Computed values

compound	space group	case	method	remark	result
rhombohedral Sb2Te3	R-3m	B on Te's site, on the 6c site with 3 Sb neighbours at a mean 3.00 Å	r²SCAN+rVV10	-	distance from the B atom to its nearest neighbour, Sb (charge -1) 2.31 Å; displacement of the B atom from the lattice site (charge -1) 2.09 Å; distance from the B atom to its nearest neighbour, Te (charge -3) 2.30 Å; displacement of the B atom from the lattice site (charge -3) 1.91 Å
defect complex of Al_In and H near the interface of amorphous HfO2 on amorphous In2O3	-	3.0 Å from interface 1 on the amorphous In2O3 side	DFT (r2SCAN)	one site in one model; a metastable level in HSE06; the glass itself may hold the carrier; involves a charge at which the stack's own anions bond to each other; its depth differs with its charge; the same calculation in HSE06 missed its lab check	transition level above valence band of amorphous In2O3 (+3/+2) 1.06 eV
amorphous In-Ga-Zn oxide (In:Ga:Zn = 1:3:6)	-	O atom (neighbours Ga at 1.85 Å (which has 4 O), Zn at 1.89 Å (2 O), Zn at 1.90 Å (4 O); 3.25 Å from the defect) at an O vacancy with one H 4.0 Å away (charge 0; as H on metal; the missing O was bonded to 1 Ga and 3 Zn; the metals nearest to the vacant site are Zn at 1.6 Å, Zn at 1.7 Å, Zn at 1.8 Å, Zn at 3.5 Å and Zn at 3.5 Å)	DFT (r2SCAN)	a learned potential made the glass; this form is never the stable one in HSE06	net s spin on the atom (in its PAW sphere) 0.006 electrons; net p spin on the atom (in its PAW sphere) 0.042 electrons
germanium-I	-	complex of a substitutional antimony atom and a substitutional phosphorus atom (Sb_Ge–P_Ge), at the measured lattice, charge 0, C3v symmetry, atom: the defect's P, with 3 Ge as neighbours	DFT (r2SCAN)	-	on-site force constant (stiffest axis, with all other atoms held) 13.0 eV/Å²; on-site force constant (middle axis, with all other atoms held) 13.0 eV/Å²; on-site force constant (softest axis, with all other atoms held) 3.11 eV/Å²
diffusion of the pair of substitutional S and a vacancy on Ni sites along the Σ7 (321)[-111] symmetric tilt grain boundary in CsCl-type NiAl	-	-	DFT (PBEsol)	not checked against measurements	segregation energy from the same defect in bulk NiAl (negative if bound) -1.47 eV
Bi_2 on clean GaAs(110)	-	most stable structure located, not reacted with the substrate	DFT (PBEsol)	the same calculation in r2SCAN+rVV10 missed its lab check	binding energy per atom against isolated adatoms (positive if bound) 0.33 eV; energy to detach one atom as an isolated adatom 0.66 eV; binding energy per atom against free atoms (positive if bound) 2.46 eV
gaseous Co(acac)(C2H4)	-	name: (acetylacetonato)(ethylene)cobalt	G0W0@ωB97X-D3(BJ)//ωB97X-D3(BJ)	not checked against measurements	binding energy of occupied level 37 (counted from the highest, with levels of like energy grouped) 19.4 eV; binding energy of occupied level 38 (counted from the highest, with levels of like energy grouped) 22.4 eV; binding energy of occupied level 39 (counted from the highest, with levels of like energy grouped) 23.9 eV; binding energy of occupied level 40 (counted from the highest, with levels of like energy grouped) 24.3 eV; binding energy of occupied level 41 (counted from the highest, with levels of like energy grouped) 24.4 eV; binding energy of occupied level 42 (counted from the highest, with levels of like energy grouped) 31.2 eV
titanium(IV) carbide	Fm-3m, no. 225	gallium-for-titanium substitution (Ga_Ti), chemical-potential range limited by precipitation of the pure elements or by vacancies forming spontaneously, without other compounds as competing phases	optB86b-vdW on r²SCAN geometries	not checked against measurements	solution energy (Ti-rich, Ga from bulk Ga) 4.57 eV; solution energy (C-rich, Ga from bulk Ga) 3.71 eV
Ta3B4	Immm, no. 71	(010) single crystal, transport along [100], fully diffuse surface scattering (p = 0)	r²SCAN + a Boltzmann size-effect model	not checked against measurements; its bulk resistivity comes from a calculation that missed its lab check	square-wire resistivity at 295 K (5 nm wide) 24.6 μΩ cm; square-wire resistivity at 295 K (10 nm wide) 15.9 μΩ cm; square-wire resistivity at 295 K (20 nm wide) 11.5 μΩ cm
tungsten monocarbide	P-6m2, no. 187	oxygen hopping between interstitial positions, approximately isotropic, value for the fastest direction	r²SCAN + harmonic transition-state theory	not checked against measurements; a lower path may have been missed; most of the impurity would be trapped at vacancies, so a measured diffusivity would be lower	log10 of the diffusivity in m²/s (100 °C) -44.2; log10 of the diffusivity in m²/s (400 °C) -26.9; log10 of the diffusivity in m²/s (800 °C) -18.9; activation energy of diffusion (Arrhenius slope at 400 °C) 2.88 eV; log10 of the diffusion prefactor D0 in m²/s (400 °C) -5.3
Mo(110) surface with a 1/2 ML (2×1) oxygen overlayer in threefold sites	-	O atom (in ClMoO2; bonded to Mo, and to 2 Mo of the surface) of the adsorbed product of the step MoO2Cl2 → MoO2Cl* + Cl*, adsorbed at an areal density of 0.89/nm²	RPBE ΔSCF on r²SCAN+rVV10 geometries	its lab check passed, but had no case like this; the product may have lower forms	core-level O 1s binding energy (from the Fermi level, calibrated to one measured line) 530.48 eV
loss of H⁺ from [Mg(C2H5O7P2)(H2O)4]⁻ to give [Mg(C2H4O7P2)(H2O)4]²⁻ in aqueous solution	-	ligand, in any protonation state: 1-hydroxyethane-1,1-diphosphonate	PBE0-D3(BJ)/SMD//B3LYP-D4 with no outer waters and a literature proton hydration energy	the same calculation in ωB97M-V/SMD missed its lab check; the method's mean absolute error on like measurements is 4.1 log units	pKa at 25 °C 12.2
thermal ALD of Rh on Rh(211) from Rh(MeCp)(chd), then O3	-	doses: 10 Pa for 2 s then 100 Pa for 10 s, with 5 s purges, chd: 1,3-cyclohexadiene	a mean-field microkinetic model on RPBE//rev-vdW-DF2 (worse than guessing on published processes)	this model missed its lab check; every site acts as a step edge in the model; the precursor already loosens a ligand as it lands; the model has no sink for the precursor's carbon, so any that stays limits growth; crowding rests on a rough rule; saturation is unsure, as dense layers rebuild the surface; no growth of Rh, with solid RhO2 favoured; that may be false, as this functional puts deposition too far uphill; a gap in growth may be false, as a full layer can jam in the model	net Rh growth per cycle (200 °C) 0.0052 atoms/nm²
alpha-quartz silicon(IV) oxide	P3221, no. 154	complex of interstitial potassium and a boron-for-silicon substitution (K_i–B_Si), charge 0, atom: B with 4 O at 1.43 to 1.53 Å, part of the defect	r²SCAN ΔSCF	such values missed their lab check, which had only other elements	core-level B 1s binding-energy shift (relative to B on Si's site at charge -1) 1.12 eV; initial-state part of the B 1s shift (relative to B on Si's site at charge -1) 1.17 eV; final-state (screening) part of the B 1s shift (relative to B on Si's site at charge -1) -0.05 eV
monoclinic zirconium(IV) oxide	-	complex of a nitrogen-for-oxygen substitution and a nitrogen-for-oxygen substitution (N_O–N_O), charge +1, spin 1/2, on the O site with 3 Zr at a mean 2.09 Å and the O site with 3 Zr at a mean 2.09 Å, about C1 symmetry, nucleus: N with 1 N at 1.35 Å and 2 Zr at 2.11 to 2.21 Å, part of the defect and with the most spin	hybrid DFT (HSE06)	-	principal ¹⁴N hyperfine value (smallest in size) -4.77 MHz; principal ¹⁴N hyperfine value (middle in size) -6.81 MHz; principal ¹⁴N hyperfine value (largest in size) 81.4 MHz; core-polarization part of the isotropic ¹⁴N hyperfine coupling -29.3 MHz
Ru	P63/mmc	interstitial Ar, most stable site, Ar next to 4 Ru, Ar taken from Ar gas	DFT (r2SCAN)	not checked against measurements; the small cell strains the interstitial, raising its energy	solution energy (without zero-point energy) 14.09 eV; solution energy (with zero-point energy) 14.16 eV
h-boron nitride	P63/mmc, no. 194	complex of a silicon-for-boron substitution and boron on the nitrogen site (Si_B–B_N), at the measured lattice, charge +1, atom: B with 2 B at 1.57 Å and 1 Si at 1.85 Å, part of the defect	HSE06 ΔSCF on r²SCAN geometries	such values missed their lab check, which had only other elements	core-level B 1s binding-energy shift (relative to the perfect crystal) -2.25 eV
Ti_Si defect near the polar-face SiO2/4H-SiC interface	-	SiO2 on carbon-face (000-1) 4H-SiC, site in the SiC 1.3 Å away from interface 2, with 4 nearest-neighbour C	DFT (r2SCAN)	one site in one model	effective correlation energy U (charge 0) 2.84 eV
amorphous InGaZnO4 with 6.9 OH per nm²	-	O atom (in C4H13N2OZr; bonded to H and Zr; accepting an H bond from O) of the adsorbed product of the step O-Zr(NMe2)3* + H2O → O-Zr(NMe2)2(OH)* + HNMe2 (earlier: Zr(NMe2)4 binds at O-H and loses NMe2 as HNMe2), coverage 0.86 per nm²	PBEsol ΔSCF on r²SCAN+rVV10 geometries	not checked against measurements; one small patch, and a learned potential made the glass; the surface is metastable, as it has a lower form; the product may have lower forms	core-level O 1s binding-energy shift (relative to O bonded to 2 H in gaseous H2O) -3.91 eV
protonolysis reaction SiHCl(NH2)2(g) + NH3(g) → SiH(NH2)3(g) + HCl(g)	-	-	PW6B95-D3(BJ)//ωB97X-D3(BJ)	the same calculation in ωB97M-V missed its lab check on activation energies	transition-state enthalpy at 298 K (relative to the separated reactants, singlet path, step 1 of 2) 20.1 kJ/mol
interstitial B atom in the vicinity of the a-Al2O3/a-InGaZn4O7 interface	-	on the a-InGaZn4O7 side, 1.2 Å from interface 1, bonds to O: 3 at charge +3, 3 at charge +1	hybrid DFT (HSE06)	one site in one model; shallow levels aren't counted; its depth differs with its charge	stable charge across the gap of amorphous InGaZn4O7 3 e
Ga on Si's site near the interface of amorphous SiO2 on amorphous InGaZnO4	-	5.7 Å into the amorphous SiO2 from interface 1, at a site bonded to 4 O	TASK	one site in one model; one charge is only metastable; the same calculation in HSE06 missed its lab check	transition level above valence band of amorphous InGaZnO4 (0/-1) -0.30 eV
antipolar o-Hf0.5Zr0.5O2 (Pbca) with 12.5% of cation sites occupied by Al and 6.25% by Mo	-	stress-free, Hf13Zr13Al4Mo2O64 SQS supercell, one configuration	DFT (LDA)	not checked against measurements	computed band gap (counting any defect levels) 1.83 eV
amorphous In-Ga-Zn-O (In:Ga:Zn = 3:1:1)	-	Zn atom (bonded to 4 O; 3.38 Å from the defect) at an O vacancy (charge +2; the missing O was bonded to 2 In and 1 Ga; nearest metals Ga at 1.7 Å, In at 2.1 Å, In at 2.3 Å, In at 3.2 Å and Ga at 3.3 Å)	DFT (r2SCAN)	such values missed their lab check; a learned potential made the glass	quadrupole coupling C_Q of ⁶⁷Zn 22.3 MHz; field-gradient asymmetry η 0.56